Simulation summary

According to rVV10, CrPS3 (C2/m) has an avg. NN distance at the Cr site (6 neighbors) of 2.434 Å.

At the PBE level, CrMo₃N₄ (P2/m) shows an avg. NN distance at the Cr site (6 neighbors) of 2.099 Å.

According to PBE, CrO₆Se₂ (P2₁/c) has an avg. NN distance at the Cr site (6 neighbors) of 1.923 Å.